DFT results

fcc Ir Σ9 (114)[1-10] symmetrical tilt grain boundary with B impurity, one impurity atom per 1.25 nm²
functional: GGA-PBEsol
remark: only its sign in r2SCAN was checked against measurements; the parted cell's thin grains changed as it relaxed
effect of solute on work of separation, per solute atom, Rice-Wang (positive = cohesion-enhancing, negative = embrittling), ground-state solute site on either fracture surface: -0.50 eV

the gas-phase dissociation CHFBrI → CHBrI + F
functional: PBE0-D3(BJ)//ωB97X-D3(BJ)
remark: not checked against measurements
bond cleavage energy at 0 K: 4.40 eV

SiH3N(CH3)2* → SiH2N(CH3)2* + H* on the Si-terminated tetragonal MoSi2(112) surface
functional: r2SCAN+rVV10//rev-vdW-DF2
remark: not checked against measurements
ΔE of reaction with adsorbates at infinite separation: -1.13 eV

polar orthorhombic (Pca21) HfO2 with Al on 12.5% of the cation sites and Nb on 12.5% of the cation sites, stress-free, one quasi-random Hf24Al4Nb4O64 cell, uniform polarization reversal with the polar and spacer layers swapping roles
functional: r2SCAN+rVV10
remark: this method missed its lab check; real films switch at far lower fields
intrinsic coercive field for forward switching, from the steepest slope of the energy path: 9.1 MV/cm
intrinsic coercive field from the maximum slope of the switching path, backward: 6.4 MV/cm

diamond cubic elemental silicon, point defect Co_i, charge +1, spin 1, about Td symmetry, nucleus: Si with 4 Si at 2.35 to 2.36 Å, 4.52 Å from the atom with the most spin, mean of 12 alike
functional: PBEsol on HSE06 geometries
atomic spin population (Voronoi partitioning): 0.012 electrons

aqueous oxidation of the Si-Si bond of Si(OSiH3)(SiH3)2-SiH3 (a cluster model of silicon under its native oxide) by H2O2, 3 extra explicit H2O, [etchant] = 1 M, multistep oxidation pathway
functional: PBE0-D3(BJ)/SMD//B3LYP-D4
remark: this method missed its lab check
Gibbs free energy of association of the separated reactants into the reactant complex at 25 °C: 28.6 kJ/mol
Gibbs free energy of the intermediate (adduct) relative to the separated reactants at 25 °C: 84.6 kJ/mol
relative Gibbs energy of TS2 at 25 °C (forming Si-O, breaking Si-Si and O-O, transferring H, separated reactants = 0): 93.7 kJ/mol
ΔG of the product complex vs. separated reactants (25 °C): -465.3 kJ/mol

S substituting for Si at the coincidence interface of tetragonal MoSi2(110) with Ti(0001), 0.71 nm² of interface per solute atom, supercell with 4:9 surface cells, rotation angle 0.1°, in-plane strains in Ti of 2.8% and 2.5%
functional: GGA-PBEsol
remark: the same calculation in r2SCAN missed its lab check; an idealized interface, with no sites tried inside the Ti; a lower structure may exist; a lower, rearranged form isn't counted; the conductor would break within itself first
Rice-Wang change in work of separation per solute atom, solute on the Ti fracture surface (negative if embrittling): -1.83 eV

α-cristobalite SiO2(101) with a single-silanol density of 4.9 nm⁻², band of the Hf-O stretch of OH bonded to Hf (the 3rd highest in wavenumber of 3 such; 2 modes per cell) at the reacting site before the step Hf-O-H* + HfCl4 → Hf-O-HfCl3* + HCl (earlier: HfCl4 binds at O-H and loses Cl as HCl, then H2O replaces the grafted group's Cl with OH, releasing HCl (three times)), 1.6 nm² supercell
functional: r2SCAN+rVV10
average length of the bonds undergoing the stretching vibration: 2.013 Å
longitudinal interatomic force constant (Cartesian IFC) of the bond: 15.4 eV/Å²
relative contribution of the named vibration to the band: 62 %

gaseous FeS⁻, sextet, anion of: iron monosulfide
functional: ωB97X-D3(BJ)
remark: a ground state's spin is unsure
Hirshfeld atomic charge of Fe: -0.24 e
Hirshfeld atomic charge of S: -0.76 e
integrated spin density on the Fe atom (Hirshfeld partitioning): 4.63
integrated spin density on the S atom (Hirshfeld partitioning): 0.36

GeCl(OH) → GeCl + OH (gas phase)
functional: CCSD(T)//ωB97X-D3(BJ)
remark: not checked against measurements
bond cleavage energy at 0 K: 4.48 eV

HCl adsorbed on Cu(100), with half a layer of Cl in fourfold hollows (c(2×2)), adsorbed as the whole molecule, 0.99 per square nanometre
functional: rev-vdW-DF2
remark: not checked against measurements
ΔE_ads (negative means binding): -0.15 eV

a free-standing (11-20) film of 6 cation layers cut from α (corundum, R-3c) Al2O3, indexed on a 4.8 × 4.8 × 13.0 Å cell, with 1 × (O added as a peroxide) on each face per 36 Å² cell
functional: PBEsol on r2SCAN+rVV10 geometries
remark: not checked against measurements
E_surf (mean of both faces, relative to the crystal and free O2 at 0 K): 2.22 J/m²
ΔE vs. bulk α phase (R-3c) + free O2 at 0 K: 410.3 meV per cation
ΔE per O added as peroxide (from bare film + O2, ΔE < 0 favourable): 0.140 eV
abs. face-to-face vacuum-level offset: 0.00 eV

bare monoclinic WO3(001), reaction MoO2Cl2 → MoO2Cl* + Cl* (dissociative adsorption), 1.08 nm² cell
functional: transition-state theory on HSE06-D3(BJ)//r2SCAN+rVV10
remark: r2SCAN+rVV10 missed its lab check on barriers
lg(r/s⁻¹) per free surface site, gas → TS, 1 Torr, 200 °C: 3.8
lg(r/s⁻¹) per free surface site, gas → TS, 1 Torr, 300 °C: 3.0
lg(r/s⁻¹) per free surface site, gas → TS, 1 Torr, 400 °C: 2.4
log₁₀ of the first-order rate constant for reaction from the adsorbed state, in s⁻¹, at 100 °C: 4.9
log₁₀ of the first-order rate constant for reaction from the adsorbed state, in s⁻¹, at 200 °C: 6.3
log₁₀ of the first-order rate constant for reaction from the adsorbed state, in s⁻¹, at 300 °C: 7.2

SiH on Si-terminated Mo5Si3(110)
functional: r2SCAN+rVV10//rev-vdW-DF2
remark: the same calculation in rev-vdW-DF2 missed its lab check
formation energy (reference species: SiH4(g), H2(g)): -0.55 eV

the reaction RuH(PF2)2* → RuH(PF2)* + PF2* on Ru(0001)
functional: rev-vdW-DF2
remark: an earlier saddle may be higher
transition-state Ru–P bond length for the bond being broken: 3.57 Å
rigid-slab imaginary frequency at the first-order saddle point, given as a positive number: 30 cm-1
net adsorbate charge at the transition state from Bader analysis: -0.30 e
ZPE correction to the forward barrier: 0.02 eV

amorphous In-Ga-Zn oxide (In:Ga:Zn = 3:1:1), In atom (bonded to 5 O; 3.98 Å from the defect) at interstitial H (charge -1; as a hydroxyl; nearest metals In at 2.4 Å, In at 2.5 Å, In at 2.9 Å, Ga at 2.9 Å and Ga at 3.3 Å)
functional: LAK on r2SCAN geometries
remark: such values missed their lab check, which had only other elements; a learned potential made the glass; metals trap two of the electrons, and in HSE06 such forms are almost never as stable as charge +1
¹¹⁵In C_Q: -76 MHz

dissociation of SiF2BrI into SiF2Br and I in the gas phase
functional: PBE0-D3(BJ)//ωB97X-D3(BJ)
remark: not checked against measurements
bond cleavage energy at 0 K: 3.20 eV

InGaZnO4 in a low-density amorphous state at 5.24 g/cm³, O atom (bonded to 1 In, 1 Ga and 1 Zn; 3.86 Å from the defect) at interstitial H (charge +1; as a hydroxyl; nearest metals Ga at 2.5 Å, Ga at 2.6 Å, Zn at 2.6 Å, In at 2.7 Å and Ga at 2.9 Å)
functional: r²SCAN
remark: such values missed their lab check; a learned potential made the glass
¹⁷O NMR quadrupolar coupling parameter C_Q: 3.96 MHz
asymmetry parameter of the nuclear quadrupole interaction: 0.77

gaseous Mo(CO)2, name: dicarbonylmolybdenum
functional: r2SCAN-D4//ωB97X-D3(BJ)
remark: not checked against measurements; a ground state's spin is unsure
E(neutral) − E(anion) with both at the neutral equilibrium geometry: 1.21 eV
AEA: 1.39 eV

isolated neutral Mn–Au atom pair, lowest electronic state found, relative to the separated-atom limit
functional: scalar-relativistic PBE0
remark: not checked against measurements
energy relative to the separated atoms at R = 0.7 Å: 742.8 eV
energy relative to the separated atoms at R = 0.8 Å: 427.0 eV
energy relative to the separated atoms at R = 0.9 Å: 255.5 eV
energy relative to the separated atoms at R = 1 Å: 157.5 eV
energy relative to the separated atoms at R = 1.1 Å: 99.38 eV
energy relative to the separated atoms at R = 1.2 Å: 64.28 eV

the asymmetric 35.4° grain boundary (1 -4 1)/(-11 -4 5) (Σ27) in CsCl-type NiAl
functional: GGA-PBEsol
remark: not checked against measurements
γ_GB: 1.28 J/m²

NH2/NH-terminated β-Si3N4(0001) (6.0 and 6.0 nm⁻², respectively), reaction N-H* + SiH2I2 → N-SiHI2* + H2 (first ligand exchange), 1.50 nm² surface cell
functional: r2SCAN+rVV10
remark: charges from the smooth valence density
Bader charge on the reacting N atom in the transition state: -1.92 e
Bader charge on the reacting Si atom in the transition state: 2.48 e

Σ21 (4-21)[11-2] symmetric tilt grain boundary in diamond-cubic C
functional: r²SCAN
remark: from thin grains and few k-points, so it can be tenths of an eV off; the cell has a built-in field
E_HO − E_VBM(bulk): -0.22 eV
energy of the lowest empty state relative to the bulk conduction-band edge: -0.18 eV

SF6 adsorption on fluorinated rutile-phase TiO2(110) (5.2 F_t and 5.2 F_br per nm²), adsorbed as the whole molecule, 0.87 per square nanometre
functional: r2SCAN+rVV10
remark: the surface is metastable, as it has a lower form
slab deformation energy: 0.00 eV
adsorbate deformation energy: 0.00 eV
interaction energy (E_int) of the distorted fragments, adsorbate and surface: -0.27 eV
nonlocal vdW term of the adsorption energy: -0.21 eV